{"formula": "rhombohedral SrPt4O8", "sg": "R-3m", "xc": "rMS-RPBEl", "electronic density of states near the Fermi level (within about 0.4 eV) [states/eV per atom]": 0.665}
{"formula": "Sc8In", "sg": "I4/mmm", "xc": "r²SCAN+SOC", "electronic density of states near the Fermi level (within about 0.4 eV) [states/eV per atom]": 1.568}
{"formula": "monoclinic Y3C2", "sg": "C2/m", "xc": "rVV10", "electronic density of states near the Fermi level (within about 0.4 eV) [states/eV per atom]": 0.463}
{"formula": "tetragonal CaLaPrZn", "sg": "I4/mmm", "xc": "PBEsol+SOC", "electronic density of states near the Fermi level (within about 0.4 eV) [states/eV per atom]": 2.516, "maximum site-projected spin moment [μB]": 2.083, "maximum absolute local orbital moment [μB]": 1.674}
{"formula": "cubic MgPtIn", "sg": "F-43m", "xc": "HISS", "electronic density of states near the Fermi level (within about 0.4 eV) [states/eV per atom]": 0.362}
{"formula": "SrZn2Pd3", "sg": "P6/mmm", "xc": "HSE06", "electronic density of states near the Fermi level (within about 0.4 eV) [states/eV per atom]": 0.292, "arithmetic mean of the Voigt and Reuss shear moduli [GPa]": 45.06, "E_Hill [GPa]": 116.2, "elastic stiffness constant C11 [GPa]": 143.5, "elastic stiffness constant C12 [GPa]": 51.47, "elastic stiffness constant C13 [GPa]": 66.02}
{"formula": "cubic ScCu4Sn", "sg": "F-43m", "xc": "r²SCAN", "electronic density of states near the Fermi level (within about 0.4 eV) [states/eV per atom]": 0.565}
{"formula": "tetragonal Pt4NiHg", "sg": "P4/mmm", "xc": "PBEsol", "electronic density of states near the Fermi level (within about 0.4 eV) [states/eV per atom]": 1.051, "spin polarization near the Fermi level [%]": -16.11, "maximum zone-centre vibrational frequency of the computational cell [cm-1]": 242.8, "maximum site-projected spin moment [μB]": 0.758}
{"formula": "trigonal VSi5C6", "sg": "P3m1", "xc": "PBEsol", "electronic density of states near the Fermi level (within about 0.4 eV) [states/eV per atom]": 0.191, "spin polarization near the Fermi level [%]": 12.42, "arithmetic mean of the Voigt and Reuss shear moduli [GPa]": 143.3, "E_Hill [GPa]": 352.3, "elastic stiffness constant C11 [GPa]": 459.0, "elastic stiffness constant C12 [GPa]": 119.6}
{"formula": "orthorhombic BaInZnGa2", "sg": "F222", "xc": "r²SCAN", "electronic density of states near the Fermi level (within about 0.4 eV) [states/eV per atom]": 0.312, "maximum zone-centre vibrational frequency of the computational cell [cm-1]": 197.7}
{"formula": "Co2Pt8ZnCd", "sg": "I4/mmm", "xc": "HSE06", "electronic density of states near the Fermi level (within about 0.4 eV) [states/eV per atom]": 0.361, "spin polarization near the Fermi level [%]": -4.38, "maximum site-projected spin moment [μB]": 2.462}
{"formula": "orthorhombic Ca2CuAuZn4Sn2", "sg": "Amm2", "xc": "HISS+SOC", "electronic density of states near the Fermi level (within about 0.4 eV) [states/eV per atom]": 0.333, "enthalpy of mixing ΔH_mix from the I4mm end members CaAuZn2Sn and CaCuZn2Sn [meV per atom]": -3.163}